Calculated properties

compound; space group; case; method; remark; result
Sc4ZrPd5; P4/mmm; (110) facet, slab thickness = 9.1 Å; PBEsol; -; DOS within ~0.2 eV of EF 0.726 states/eV per atom
MnFe2Pt2Ni; P2/m; Ag-on-Pt substitution, on 1 of 16 sublattice sites; PBEsol; -; "DOS within ~0.4 eV of EF 0.985 states/eV per atom; total spin magnetic moment of the cell 0.000 μB; largest single-site spin moment (m_max) 3.438 μB"
Ca2PtO4; Pbam; (100) facet, slab thickness = 8.6 Å; HISS+SOC; -; theoretical Eg (direct) 2.113 eV
Fr2AgF6; Fm-3m; neutral Fr-site vacancy, 36-atom supercell; AM05; doubtful: the average over energy may be far from the value at the Fermi level itself, and can even change the other way; DOS within ~0.4 eV of EF 0.627 states/eV per atom
ordered In0.125Ga0.875As0.25Sb0.75; P1; neutral Sb-site vacancy (site 1 of 6), 32-atom supercell; r2SCAN; -; "mean outward relaxation of the nearest neighbours around the defect -0.319 Å; maximum change in position of a host atom 1.034 Å"
Sc2Hf2Zr; R-3m; (0001) facet, slab thickness = 13.0 Å; optB88-vdW; doubtful: it includes the strain energy of another functional's geometry; γ_surf 2.07 J m⁻²
NaYO2; C2/c; neutral Y-site vacancy (site 1 of 2), vs. pure elements, 32 atoms/cell; HSE06; doubtful: it includes the strain energy of another functional's geometry; defect formation energy 14.34 eV
RbO2; -; (100) film, about 10 Å thick, with Ba for the outermost Rb; PBEsol+D3(BJ); -; DOS within ~0.2 eV of EF 1.778 states/eV per atom